When Ge<sub>2</sub>K<sub>3</sub>Mg<sub>2</sub>NaO<sub>8</sub> (Pca2<sub>1</sub>, no. 29) is calculated with r²SCAN+rVV10, the density is 3.31 g/cm³, the energy above competing phases is 4 meV/atom and the cohesive energy is 4.64 eV/atom.

When H<sub>3</sub>SeTi<sub>2</sub> (P-3m1, no. 164) is calculated with r²SCAN, the density is 4.53 g/cm³, the energy above competing phases is 23 meV/atom, the cohesive energy is 3.87 eV/atom and the states at Fermi level is 0.24 per eV per atom.

When LiPtSc (F-43m, no. 216) is calculated with r²SCAN, the density is 6.96 g/cm³, the energy above competing phases is 191 meV/atom, the cohesive energy is 4.47 eV/atom and the states at Fermi level is 0.32 per eV per atom.

When MgS<sub>2</sub>Tm (Fd-3m, no. 227) is calculated with r²SCAN, the density is 5.71 g/cm³, the energy above competing phases is 128 meV/atom and the states at Fermi level is 0.32 per eV per atom.

When Al<sub>8</sub>Bi<sub>2</sub>KSb<sub>7</sub>Sn (R3m, no. 160) is calculated with r²SCAN, the density is 4.59 g/cm³, the energy above competing phases is 26 meV/atom and the cohesive energy is 3.14 eV/atom.

We ran r²SCAN+U on CaTa4O11 (P6322) and found that its density is 7.58 g/cm³. Measurements on CaTa4O11 (P6322) find a density of 7.6 g/cm³ (X-ray density).

We ran r²SCAN on CrLu<sub>2</sub>O<sub>12</sub>Th<sub>3</sub> (Cmme, no. 67) and found that its density is 8.67 g/cm³, its energy above competing phases is 6 meV/atom and its cohesive energy is 7.13 eV/atom.

We ran r²SCAN on Au<sub>2</sub>Ge<sub>2</sub>Sr (I4/mmm, no. 139) and found that its density is 9.71 g/cm³, its cohesive energy is 3.79 eV/atom and its states at Fermi level is 0.299 per eV per atom. Experimentally, Au2Ge2Sr (I4/mmm) has a density of 9.89 g/cm³ (ThCr2Si2 type, X-ray density, X-ray diffraction).

When AlH<sub>5</sub>Sr (P2<sub>1</sub>2<sub>1</sub>2<sub>1</sub>, no. 19) is calculated with r²SCAN+rVV10, the density is 2.74 g/cm³, the energy above competing phases is -32 meV/atom and the cohesive energy is 2.91 eV/atom.

When C<sub>2</sub>NTi<sub>3</sub> (Immm, no. 71) is calculated with r²SCAN, the density is 5.08 g/cm³, the energy above competing phases is -5 meV/atom, the cohesive energy is 7.02 eV/atom and the states at Fermi level is 0.25 per eV per atom.

When AsCo<sub>2</sub> (Amm2, no. 38) is calculated with r²SCAN, the density is 8.81 g/cm³, the energy above competing phases is 136 meV/atom, the cohesive energy is 4.11 eV/atom and the states at Fermi level is 0.60 per eV per atom. Experiment gives AsCo2 (phase not stated) a density of 8.28 g/cm³.

We ran r²SCAN on CuMn<sub>2</sub>Re<sub>7</sub> (P-6m2, no. 187) and found that its density is 16.99 g/cm³, its energy above competing phases is 74 meV/atom, its cohesive energy is 6.28 eV/atom and its states at Fermi level is 0.73 per eV per atom.

We ran r²SCAN on Mg<sub>3</sub>N<sub>2</sub> (I4/mmm, no. 139) and found that its density is 2.02 g/cm³ and its cohesive energy is 3.65 eV/atom. Experiment gives Mg3N2 (Ia-3) a cohesive energy of 3.8124 eV per atom (0 K). Experiment gives Mg3N2 (body-centred cubic, Ia-3) a density of 2.71 g/cm³.

When AuPS<sub>4</sub>Zn (I-4, no. 82) is calculated with r²SCAN+rVV10, the density is 4.72 g/cm³ and the cohesive energy is 3.40 eV/atom.

When Ta7CrFe8Sb8 (F-43m) is calculated with r²SCAN, the density is 11.00 g/cm³, the energy above competing phases is 52 meV/atom, the cohesive energy is 5.00 eV/atom and the states at Fermi level is 0.35 per eV per atom.

We ran r²SCAN on Hf<sub>6</sub>N<sub>15</sub>Sc<sub>8</sub>Zn (R3m, no. 160) and found that its density is 8.20 g/cm³, its energy above competing phases is 25 meV/atom, its cohesive energy is 6.80 eV/atom and its states at Fermi level is 0.16 per eV per atom.